Simulation summary

We ran r²SCAN-L on a substitutional Hf impurity at the Cr site in A15 trichromium silicide (1-in-24 replacement) (remark: doubtful: it includes the strain energy of another functional's geometry) and found that its substitution energy is 1.28 eV. We ran PBEsol on neutral Ni on the Rh site (site 1 of 3) in orthorhombic Nb2 Ni3 Rh3 (Pmmm) (32-atom cell, chemical potentials of the pure elements) and found that its formation energy is 0.42 eV. When hexagonal MnS<sub>2</sub> (manganese disulphide) (P6<sub>3</sub>mc) is calculated with HSE06, the largest spin moment on one atom is 3.370 μB. Experimentally, MnS2 (Pa-3) has an ordered moment of 5 μB (for Mn, 4.2 K). When orthorhombic MnTe<sub>2</sub> (manganese ditelluride) (Cmcm) is calculated with vdW-DF2, the density of states within about 0.4 eV of the Fermi level is 0.357 states/eV per atom and the largest spin moment on one atom is 2.977 μB. In experiments on MnTe2 (cubic, Pa-3), the ordered moment is 5 μB (for Mn, 4.2 K). When Cr3Si-type Ti<sub>3</sub>Pt is calculated with vdW-DF-C09, the density of states within about 0.4 eV of the Fermi level is 1.248 states/eV per atom. We ran r²SCAN+rVV10 on monoclinic Co3 Ni2 O8(1 0 0) (C2/m) (t<sub>film</sub> = 4.4 Å) (remark: doubtful: it includes the strain energy of another functional's geometry) and found that its surface energy is 1.15 J/m2. When a neutral Sc vacancy (next to 3 As and 3 Sb) in Sc6Sb2As3Te (C2/m) (36-atom cell, from the pure elements) is calculated with MACE-MPA-0 (machine-learned potential), the formation energy is 3.25 eV. When neutral As on the Al site (site 2 of 2) in monoclinic ordered In<sub>0.75</sub>Al<sub>0.25</sub>As (Pm) (32-atom cell, chemical potentials of the pure elements) is calculated with HSE06 (remark: doubtful: it includes the strain energy of another functional's geometry), the formation energy is 2.74 eV. We ran r2SCAN on Ga substituting for Zn (site 4 of 4) in MgZn2O3 (P3m1) (1 in 16) and found that its lattice constant a is 3.255 Å, its lattice constant c is 15.54 Å, its mean distance from the doped site to its 4 nearest neighbours is 1.882 Å and its change in volume per atom is 0.598 %. We ran r2SCAN on a substitutional Al impurity at the In site in orthorhombic Ag3 Au8 In2 (Cmmm) (1-in-4 replacement) and found that its lattice constant a is 7.786 Å, its lattice constant b is 16.75 Å, its lattice constant c is 3.934 Å, its mean distance from the doped site to its 8 nearest neighbours is 2.731 Å and its change in volume per atom is -1.634 %. When hexagonal Ge2 Ru6 Si1 (P-62m) is calculated with optB88-vdW (remark: doubtful: it includes the strain energy of another functional's geometry), the formation energy is -0.01 eV/atom. When a neutral Te vacancy (next to 3 Zr) in a sheet of Te6 V1 Zr2 (27-atom simulation cell) is calculated with HISS (remark: doubtful: this k-mesh is coarse for a metal), the work function is 5.00 eV. We ran OFR2 on a neutral Al vacancy in tetragonal Al1 Mo1 Pd6 (P4/mmm) (32-atom cell, chemical potentials of the pure elements) (remark: doubtful: it includes the strain energy of another functional's geometry) and found that its formation energy is 2.64 eV. When neutral Sb on the Ag site in hexagonal Ag2 S6 Sb1 V3 (P-62m) (36-atom cell, chemical potentials of the pure elements) is calculated with r²SCAN+D3(BJ)-ATM, the formation energy is -0.38 eV. We ran r²SCAN+D3(BJ) on a nanosheet of rhombohedral P1 S2 Zr2 (R-3m) (layer count 1) and found that its work function is 5.54 eV. When the (11-20) surface of Mg2Zn3S4Te (R3m) (7.9 Å film) is calculated with N12, the ionization potential is 5.41 eV.